Computed values

α-quartz SiO2(10-10) with 7.6 vicinal silanols per nm², after adsorbing 4.6 HCl per nm², 1.31 nm² cell
functional: HSE06//r2SCAN+rVV10
valence-band maximum (VBM) of the upper half-slab on the absolute vacuum scale: -9.16 eV
lowest unoccupied eigenvalue of the upper half of the slab, aligned to the vacuum level: -1.59 eV

CoCp2 adsorbed on Co/Si-terminated CoSi(100) precovered with 1.9 (Cp) per nm², 1.56 nm² cell
functional: r2SCAN+rVV10//rev-vdW-DF2
remark: the same calculation in rev-vdW-DF2 missed its lab check on clean surfaces; the energy of spin polarization is rev-vdW-DF2's; the slab's lower magnetic state isn't used
energy of adsorption (negative = exothermic): -1.30 eV
weakening of adsorption relative to the clean surface (positive if weaker): 0.03 eV

hydroxylated anatase TiO2(001), with 4.7 terminal OH per nm², reaction O-H* + O-TiI3* → (O)2TiI2* + HI (later ligand exchange; following O-H* + TiI4 → O-TiI3* + HI; the grafted Ti is bonded to one O and one OH of the surface), 1.28 nm² cell
functional: rev-vdW-DF2//r2SCAN+rVV10
remark: not checked against measurements
E$_{rxn}$ to fully separated products: 0.30 eV
energy of reaction to the adsorbed products (desorption not included): 0.05 eV
E$_{des}$ of the gaseous product: 0.25 eV

ordered Mg$_{0.25}$Zn$_{0.75}$Se [P-43m], Au$_{Mg}$, an ordered alloy, in the growth that favours it most, with chemical potentials relative to the elements of 0 eV for Au and -2.68 eV for Mg
functional: r2SCAN with HSE06 band edges
remark: not checked against measurements
E$_f$(q = +2, E$_F$ = E$_{VBM}$): 0.77 eV
E$_f$(q = +1, E$_F$ = E$_{VBM}$): 0.71 eV
E$_f$(q = -1, E$_F$ = E$_{VBM}$): 2.28 eV
midgap formation energy: 0.96 eV

4H-CSi [P6$_3$mc], Ga$_{Si}$–Ti$_{Si}$ complex, 4H polytype, charge 0, spin 1/2, on the hexagonal site of Si and the quasi-cubic site of Si, about Cs symmetry, nucleus: Si with 4 C at 1.85 to 1.90 Å, 1.85 Å from the atom with the most spin, mean of 2 alike
functional: HSE06
remark: probably depends on the cell's size; the isotropic part lacks core polarization
eigenvalue of A(²⁹Si) closest to zero: 13.3 MHz
²⁹Si hyperfine parameter A$_2$ (principal values ordered by magnitude): 13.7 MHz
²⁹Si principal hyperfine coupling constant of largest magnitude: 14.1 MHz

clean (0001) surface of cobalt, Cl atom (bonded to 3 Co of the surface) of the adsorbed product of the step TaCl5 → TaCl4* + Cl*, coverage 1.19 per nm²
functional: RPBE ΔSCF on r2SCAN+rVV10 geometries
remark: not checked against measurements; the product may have lower forms
ΔE$_B$(Cl 2p3/2) + Φ(adsorbate-free surface), relative to the average over 5 Cl bonded to Ta in gaseous TaCl$_5$: -2.46 eV

wurtzite AlN, Zn$_{Al}$–Zn$_{Al}$ complex, charge +1, spin 3/2, about Cs symmetry, nucleus: N with 3 Al at 1.87 to 1.91 Å and 1 Zn at 1.98 Å, 3.26 Å from the atom with the most spin, mean of 2 alike
functional: HSE06
l = 1 component of the spin population in the atom's PAW sphere: 0.176 electrons

gaseous Sb(vinyl)Cl2, name: dichloro(vinyl)antimony
functional: binary-encounter-Bethe (BEB) theory on G0W0 levels//ωB97X-D3(BJ)
remark: this method missed its lab check
maximum total electron-impact ionization cross section: 16.5 Å²